{"formula": "ZrPd2Pt5", "sg": "Fmmm", "xc": "r2SCAN", "optical dielectric constant (real part, 633 nm)": -9.2, "imaginary part of the dielectric constant at a wavelength of 633 nm": 30}
{"formula": "V5Te8", "sg": "C2/m", "xc": "HSE06", "calculated VBM–CBM gap [eV]": 0.00}
{"formula": "CaAuSb", "sg": "P6_3/mmc", "xc": "HSE06", "calculated VBM–CBM gap [eV]": 0.00}
{"formula": "TiNb2Te4Se2", "sg": "R3m", "xc": "r2SCAN+rVV10", "local magnetic moment on Ti [μ_B]": -0.08}
{"formula": "V3Cr2Pd", "sg": "P4/mmm", "xc": "r2SCAN", "bare Drude plasma energy [eV]": 3.39, "smallest principal value of unscreened ħω_p [eV]": 2.72, "lowest plasmon frequency [eV]": 10.42, "solar absorptance of an opaque sample [%]": 40, "luminous transmittance T_lum for a 10 nm thin film [%]": 16, "hyperbolic window width [eV]": 0.00}
{"formula": "Ba2Zn4AlSi3", "sg": "P-4m2", "xc": "r2SCAN", "occupation n_3p per Si atom": 3.9, "Si 3p-band center vs. EF (occupied states) [eV]": -2.52}
{"formula": "Ti3Ru4Al", "sg": "R-3m", "xc": "r2SCAN", "CIE 1976 lightness": 81, "CIELAB red-green coordinate a*": 0.00, "b* (CIELAB color)": -1, "chroma in the CIE L*a*b* colour space": 1}
{"formula": "Na2HfWO6", "sg": "R-3", "xc": "r2SCAN", "cell volume per atom [Å3/atom]": 12.0}
{"formula": "Sc3CoIn3Sn2", "sg": "P-62m", "xc": "r2SCAN", "remark": "metallic, and in good metals electrons carry most of the heat", "Pugh's ratio B/G": 1.70, "vl [km s⁻¹]": 4.47, "vt [km s⁻¹]": 2.57, "average sound speed v_avg [km s⁻¹]": 2.85, "θD [K]": 305, "minimum lattice thermal conductivity [W m⁻¹ K⁻¹]": 0.69}
{"formula": "Ga3SiCN3", "sg": "Pm", "xc": "r2SCAN", "occupation n_2p per C atom": 3.7, "C 2p-band center vs. VBM (occupied states) [eV]": -2.42, "occupation n_2p per N atom": 4.3, "N 2p-band center vs. VBM (occupied states) [eV]": -3.36}
{"formula": "ZnSe", "sg": "R3m", "observed": "ZnSe (F-43m): longitudinal speed of sound = 4.37 km/s, transverse speed of sound = 2.46 km/s, Debye temperature = 273 K", "xc": "r2SCAN", "Pugh's ratio B/G": 2.18, "vl [km s⁻¹]": 4.46, "vt [km s⁻¹]": 2.38, "average sound speed v_avg [km s⁻¹]": 2.66, "θD [K]": 279, "minimum lattice thermal conductivity [W m⁻¹ K⁻¹]": 0.64}
{"formula": "Ca5LaIn6", "sg": "Cmmm", "xc": "r2SCAN", "cell volume per atom [Å3/atom]": 28.8}
{"formula": "Zr3Ir2Zn", "sg": "P4/mmm", "xc": "r2SCAN", "bare Drude plasma energy [eV]": 4.90, "smallest principal value of unscreened ħω_p [eV]": 3.39, "lowest plasmon frequency [eV]": 15.30, "plasmonic FOM (−Re ε/Im ε) at 633 nm": 0.24, "solar absorptance of an opaque sample [%]": 39, "luminous transmittance T_lum for a 10 nm thin film [%]": 26}
{"formula": "TlTiVCl6", "sg": "C2/c", "xc": "r2SCAN+U+rVV10 shifted to the HSE06 gap", "n∞": 1.88, "high-frequency dielectric constant": 3.52, "refractive index at 589 nm": 1.99, "static electronic birefringence": 0.023, "optical anisotropy Δn (589 nm)": 0.106, "direct optical absorption onset E_onset at 1 μm⁻¹ [eV]": 2.28}
{"formula": "RaLaMgRuO6", "sg": "I-4", "xc": "r2SCAN", "E_form [eV atom⁻¹]": -2.58}
{"formula": "Ca3Cu6Ga5", "sg": "Immm", "xc": "r2SCAN", "bare Drude plasma energy [eV]": 4.48, "smallest principal value of unscreened ħω_p [eV]": 4.22, "lowest plasmon frequency [eV]": 13.35, "plasmonic FOM (−Re ε/Im ε) at 633 nm": 0.65, "solar absorptance of an opaque sample [%]": 31, "luminous transmittance T_lum for a 10 nm thin film [%]": 30}